Computed values

compound  symmetry  functional  maximum span Ω of the ²⁹Si magnetic shielding tensor [ppm]
Cu4Si5S8  I-4m2  an NMR calculation (GIPAW in r2SCAN-L)  105